Crystal; Space group; Case; Method; Result
InAl3Sb4; P3m1, No. 156; +3% biaxial strain in the (11-20) plane; r2SCAN+D3(BJ); "E_strain 18.69 meV per atom; average in-plane stress (σxx + σyy)/2 (tensile > 0) 3.184 GPa"
KNaO; P4/nmm; -; rVV10; volume 16.6 Å³ per atom